First-principles data

* low-density amorphous InGaZnO$_{4}$ (5.24 g/cm³), In atom (bonded to 6 O; 3.66 Å from the defect) at interstitial H (charge -1; as H on metal; nearest metals In at 1.8 Å, In at 1.9 Å, Zn at 2.6 Å, Ga at 2.8 Å and In at 3.4 Å): HSE06 on r2SCAN geometries (remark: such values missed their lab check, which had only other elements; a learned potential made the glass; usually not the lowest form at this charge; includes a lasting rearrangement of the glass; the sign means little, as η is near 1) quadrupole coupling constant C_Q of ¹¹⁵In -259 MHz